Computed values

DFT (PBE) gives tetragonal PbMn2GeO6 (space group P4mm) (remark: doubtful: it includes the strain energy of another functional's geometry) a heat of formation of -1.36 eV/atom. MACE-MPA-0 (machine-learned potential) predicts that cubic MnCoCuPb (space group F-43m) has a heat of formation of 0.31 eV/atom. DFT (PBE) gives LaYRh6Ga4 (space group P6/mmm) a heat of formation of -0.78 eV/atom. PBE+rVV10L predicts that orthorhombic AlNbO4 (space group Pmn2_1) (remark: doubtful: it includes the strain energy of another functional's geometry) has a heat of formation of -2.61 eV/atom.